r2SCAN with HSE06 band edges predicts that tetragonal Sr2ZnN2 (space group I4/mmm, no. 139) has a Fermi-level limit for hole doping measured upward from the top of the valence band of 0.71 eV and a depth of the n-type pinning level below E_C of -0.97 eV.

r2SCAN with HSE06 band edges gives LN-type ZnSnO3 a Fermi-level limit for hole doping measured upward from the top of the valence band of 1.81 eV and a depth of the n-type pinning level below E_C of -0.87 eV.

r2SCAN with HSE06 band edges gives tetragonal AgCu2PS4 (space group I-42m, no. 121) (remark: only lower bounds) a Fermi-level limit for hole doping measured upward from the top of the valence band of -0.81 eV and a depth of the n-type pinning level below E_C of 1.48 eV.

r2SCAN with HSE06 band edges predicts that orthorhombic MgBeO2 (space group Pna21, no. 33) (remark: only lower bounds) has a Fermi-level limit for hole doping measured upward from the top of the valence band of 0.62 eV.

r2SCAN with HSE06 band edges gives BeGeN2 (space group I-42d) a Fermi-level limit for hole doping measured upward from the top of the valence band of 1.08 eV and a depth of the n-type pinning level below E_C of 1.28 eV.

r2SCAN+rVV10 with HSE06 band edges gives BaMgTe2 (space group Pnma) (remark: only lower bounds) a Fermi-level limit for hole doping measured upward from the top of the valence band of -0.26 eV and a depth of the n-type pinning level below E_C of 0.01 eV.

r2SCAN+rVV10 with HSE06 band edges predicts that monoclinic BaS2 (space group C2/c, no. 15) (remark: only lower bounds) has a Fermi-level limit for hole doping measured upward from the top of the valence band of -0.32 eV and a depth of the n-type pinning level below E_C of 0.61 eV.

r2SCAN with HSE06 band edges gives kyanite (Al2SiO5) (remark: only lower bounds) a Fermi-level limit for hole doping measured upward from the top of the valence band of 1.37 eV and a depth of the n-type pinning level below E_C of 2.35 eV.

r2SCAN with HSE06 band edges gives rhombohedral Ba7Zr(BO3)6 (space group R-3, no. 148) (remark: only lower bounds) a Fermi-level limit for hole doping measured upward from the top of the valence band of 1.46 eV and a depth of the n-type pinning level below E_C of 1.30 eV.

r2SCAN with HSE06 band edges predicts that tetragonal Ba2CaWO6 (space group I4/m, no. 87) (remark: only lower bounds) has a Fermi-level limit for hole doping measured upward from the top of the valence band of 1.66 eV and a depth of the n-type pinning level below E_C of -0.38 eV.

r2SCAN with HSE06 band edges gives Ruddlesden-Popper Sr2SnO4 (space group I4/mmm) a Fermi-level limit for hole doping measured upward from the top of the valence band of 0.97 eV.

r2SCAN+rVV10 with HSE06 band edges predicts that α-Bi2O2(SeO3) has a Fermi-level limit for hole doping measured upward from the top of the valence band of 1.30 eV.

r2SCAN with HSE06 band edges gives cubic Tb3Cu3Sb4 (space group I-43d, no. 220) a Fermi-level limit for hole doping measured upward from the top of the valence band of -0.68 eV and a depth of the n-type pinning level below E_C of -0.09 eV.

r2SCAN with HSE06 band edges gives monoclinic MgSiAsP (space group Cc, no. 9) a Fermi-level limit for hole doping measured upward from the top of the valence band of 0.19 eV and a depth of the n-type pinning level below E_C of -0.13 eV.

r2SCAN with HSE06 band edges gives tetragonal AgCuGa2Se4 (space group I-4, no. 82) (remark: only lower bounds) a Fermi-level limit for hole doping measured upward from the top of the valence band of -0.15 eV and a depth of the n-type pinning level below E_C of 0.46 eV.

r2SCAN with HSE06 band edges gives monoclinic Ca3HfZr2N6 (space group C2/m, no. 12) a Fermi-level limit for hole doping measured upward from the top of the valence band of 0.54 eV and a depth of the n-type pinning level below E_C of -1.11 eV.